r²SCAN run on Mg2NbPd8 (C2/m, monoclinic) finished: Nb-4d N(EF) per eV per Nb atom = 1.55, Pd-4d N(EF) per eV per Pd atom = 0.33
r²SCAN run on AlAsV6 (Pm-3, cubic) finished: V-3d N(EF) per eV per V atom = 1.44, Al-3p N(EF) per eV per Al atom = 0.37, As-4s N(EF) per eV per As atom = 0.014, As-4p N(EF) per eV per As atom = 0.085
r²SCAN run on La3Pd2RhSn3 (P-62m, hexagonal) finished: La-5d N(EF) per eV per La atom = 0.40, La-4f N(EF) per eV per La atom = 0.051, Rh-4d N(EF) per eV per Rh atom = 0.25, Pd-4d N(EF) per eV per Pd atom = 0.094, Sn-5s N(EF) per eV per Sn atom = 0.013, Sn-5p N(EF) per eV per Sn atom = 0.29
r²SCAN run on AgBi2Sc (P4/mmm, tetragonal) finished: Sc-3d N(EF) per eV per Sc atom = 0.95, Ag-4d N(EF) per eV per Ag atom = 0.038, Bi-6s N(EF) per eV per Bi atom = 0.031, Bi-6p N(EF) per eV per Bi atom = 0.40
r²SCAN run on AuHf2NZr (P4/mmm, tetragonal) finished: Hf-5d N(EF) per eV per Hf atom = 0.72, Zr-4d N(EF) per eV per Zr atom = 0.78, Au-5d N(EF) per eV per Au atom = 0.16, N-2p N(EF) per eV per N atom = 0.052
r²SCAN run on HfZr3Zn2 (P4/mmm) finished: Hf-5d N(EF) per eV per Hf atom = 0.62, Zr-4d N(EF) per eV per Zr atom = 1.05, Zn-3d N(EF) per eV per Zn atom = 0.011
r²SCAN run on Ir2MgMn (P4/mmm, tetragonal) finished: Mn-3d N(EF) per eV per Mn atom = 0.61, Ir-5d N(EF) per eV per Ir atom = 0.71
r²SCAN run on AuCuNiZn (F-43m, cubic) finished: Ni-3d N(EF) per eV per Ni atom = 0.71, Cu-3d N(EF) per eV per Cu atom = 0.098, Au-5d N(EF) per eV per Au atom = 0.097, Zn-3d N(EF) per eV per Zn atom = 0.008